## Ca3Cu8Ga3 (P-1), neutral Cu-on-Ca antisite (15-fold site), 28-atom cell
DFT (LDA) results
density of states N(E) averaged over approximately E<sub>F</sub> ± 0.4 eV: 0.391 states/eV per atom

## Zr3VTe8 (R-3m), Sb substituting for Te (next to 1 V and 2 Zr), 1 in 16
rVV10 results
density of states N(E) averaged over approximately E<sub>F</sub> ± 0.4 eV: 0.528 states/eV per atom
spin polarisation in the vicinity of the Fermi level: 31.98 %
net spin magnetisation per cell: 2.31 μ_B
largest single-site spin moment (m<sub>max</sub>): 1.670 μ_B

## Zr<sub>10</sub>AlSnSb<sub>4</sub> (C2), neutral Sb self-interstitial (Sb<sub>i</sub>), 32-atom supercell
MS1 results
density of states N(E) averaged over approximately E<sub>F</sub> ± 0.4 eV: 0.653 states/eV per atom

## Pd<sub>2</sub>CuAs (Fm-3m)
HISS results
density of states N(E) averaged over approximately E<sub>F</sub> ± 0.4 eV: 0.302 states/eV per atom

## Ti<sub>2</sub>W (P-3m1), neutral antisite Ti on the W sublattice (Ti<sub>W</sub>), 27-atom supercell
hybrid DFT (HSE06) results
density of states N(E) averaged over approximately E<sub>F</sub> ± 0.4 eV: 1.009 states/eV per atom

## Ni<sub>15</sub>Sn<sub>4</sub>Sb (P4/mmm), Zn dopant on a Ni site (Zn<sub>Ni</sub>) (site 5 of 6), dopant: Zn, 6.67%
DFT-PBEsol results
remark: doubtful: the average over energy may be far from the value at the Fermi level itself, and can even change the other way
density of states N(E) averaged over approximately E<sub>F</sub> ± 0.4 eV: 0.663 states/eV per atom

## PdAu<sub>2</sub>In (I-4m2)
DFT (r2SCAN) results
density of states N(E) averaged over approximately E<sub>F</sub> ± 0.4 eV: 0.329 states/eV per atom

## TiCu<sub>3</sub>Al<sub>2</sub> (P6<sub>3</sub>/mmc), In dopant on an Al site (In<sub>Al</sub>), 1 out of 12
DFT (r2SCAN) results
density of states N(E) averaged over approximately E<sub>F</sub> ± 0.4 eV: 0.445 states/eV per atom

## BaZn<sub>2</sub>Sb<sub>2</sub> (I4/mmm), Si dopant on a Sb site (Si<sub>Sb</sub>), 1 out of 10
BEEF-vdW results
density of states N(E) averaged over approximately E<sub>F</sub> ± 0.4 eV: 0.264 states/eV per atom

## NiCu<sub>2</sub> (P-3m1)
hybrid DFT (HSE06) results
density of states N(E) averaged over approximately E<sub>F</sub> ± 0.4 eV: 0.414 states/eV per atom

## 5H-CaAlSi, Ge dopant on a Si site (Ge<sub>Si</sub>) (site 3 of 3), 1 out of 20
DFT (r2SCAN) results
density of states N(E) averaged over approximately E<sub>F</sub> ± 0.4 eV: 0.317 states/eV per atom

## LaPt<sub>4</sub>Zn<sub>6</sub> (P-6m2), neutral Zn vacancy defect (v<sub>Zn</sub>) (12-fold site), 33-atom supercell
DFT (r2SCAN) results
density of states N(E) averaged over approximately E<sub>F</sub> ± 0.4 eV: 0.347 states/eV per atom

## HfNb<sub>2</sub>V<sub>3</sub>N<sub>6</sub> (P3m1), Mo dopant on a Nb site (Mo<sub>Nb</sub>) (site 2 of 2), 1 out of 8
DFT (r2SCAN) results
density of states N(E) averaged over approximately E<sub>F</sub> ± 0.4 eV: 0.345 states/eV per atom

## Ti<sub>4</sub>Co (I4/m)
hybrid DFT (HSE06) results
density of states N(E) averaged over approximately E<sub>F</sub> ± 0.4 eV: 0.833 states/eV per atom

## Mn<sub>2</sub>CoB<sub>2</sub> (Cmmm), Ni dopant on a Mn site (Ni<sub>Mn</sub>), dopant: Ni, 25%
hybrid DFT (HSE06) results
density of states N(E) averaged over approximately E<sub>F</sub> ± 0.4 eV: 0.260 states/eV per atom
spin polarisation in the vicinity of the Fermi level: 11.67 %
net spin magnetisation per cell: 12.5 μ_B
largest single-site spin moment (m<sub>max</sub>): 3.094 μ_B

## rock-salt TiC (Fm-3m), Cd substituting for Ti, 1 in 16
DFT (r2SCAN) results
density of states N(E) averaged over approximately E<sub>F</sub> ± 0.4 eV: 0.207 states/eV per atom

## Hf<sub>2</sub>TaS<sub>4</sub>Se<sub>2</sub> (P-3m1)
HSE06+D3(BJ) results
density of states N(E) averaged over approximately E<sub>F</sub> ± 0.4 eV: 0.216 states/eV per atom

## Hf<sub>2</sub>TiSe<sub>4</sub>Te<sub>2</sub>, neutral Hf vacancy defect (v<sub>Hf</sub>) (next to 3 Se and 3 Te) in a sheet, 27-atom supercell
optB88-vdW results
density of states N(E) averaged over approximately E<sub>F</sub> ± 0.4 eV: 0.231 states/eV per atom

## GaAl3N2Sb2 (Cmm2), S substituting for Sb, 1 in 8
DFT (r2SCAN) results
density of states N(E) averaged over approximately E<sub>F</sub> ± 0.4 eV: 0.209 states/eV per atom

## Al<sub>4</sub>HfZr<sub>2</sub>C<sub>6</sub> (R-3m)
DFT (r2SCAN) results
remark: doubtful
density of states N(E) averaged over approximately E<sub>F</sub> ± 0.4 eV: 0.123 states/eV per atom

## Sc<sub>4</sub>ZrN<sub>4</sub> (I4/m), neutral Zr vacancy defect (v<sub>Zr</sub>), 36-atom supercell
DFT-PBEsol results
density of states N(E) averaged over approximately E<sub>F</sub> ± 0.4 eV: 0.354 states/eV per atom

## PdAgSn4 (P4/mmm), Ge substituting for Sn, 1 in 16
HSEsol results
density of states N(E) averaged over approximately E<sub>F</sub> ± 0.4 eV: 0.408 states/eV per atom

## Ta<sub>2</sub>Ti<sub>3</sub>NbMo<sub>10</sub> (Amm2)
r2SCAN+SOC results
density of states N(E) averaged over approximately E<sub>F</sub> ± 0.4 eV: 0.837 states/eV per atom

## V<sub>7</sub>Rh (I4/mmm), Cr dopant on a vanadium site (Cr<sub>V</sub>) (next to 1 Rh and 13 V), 1 out of 28
MS1 results
density of states N(E) averaged over approximately E<sub>F</sub> ± 0.4 eV: 0.948 states/eV per atom